Simulation summary

formula, symmetry, theory, remark, mixing enthalpy with respect to Fm-3m NaH and Fm-3m RbH [meV/atom]
RbNaH2, P4/mmm, SCAN, doubtful: it includes the strain energy of another functional's geometry, 111.5